m-hafnium dioxide, strontium dopant on a hafnium site adjacent to a sulfur dopant on an oxygen site (Sr(Hf)–S(O)), charge +1, spin 1/2, on the O site with 3 Hf at a mean 2.08 Å, about C1 symmetry, nucleus: Hf with 7 O at 2.09 to 2.25 Å and 1 S at 2.57 Å, 2.57 Å from the atom with the most spin by HSE06 (remark: this charge is never the stable one) => Voronoi spin population of the atom 0.002 electrons, atomic d spin population ρd (PAW sphere) 0.001 electrons
zinc-blende silicon carbide, boron dopant on a carbon site adjacent to an aluminum dopant on a silicon site (B(C)–Al(Si)), 3C polytype, charge -1, spin 1/2, about C3v symmetry, nucleus: Si with 3 C at 1.89 to 1.91 Å and 1 B at 1.91 Å, 1.91 Å from the atom with the most spin, mean of 3 alike by DD-PBE0 on HSE06 geometries => Voronoi spin population of the atom 0.017 electrons